Formula & Space group & System & Theory & Remark & Formation enthalpy [eV] \\
\hline
Zr3Ta3Al2C4 & P-3m1 & neutral Ta vacancy (6-fold site), 36-atom cell, from the pure elements & DFT-PBE & doubtful: it includes the strain energy of another functional's geometry & 7.22 \\
Bi5SbTe6 & P3m1 & neutral Te vacancy (site 2 of 6), 36-atom cell, from the pure elements & r²SCAN+D3(BJ) & doubtful: it includes the strain energy of another functional's geometry & 1.62 \\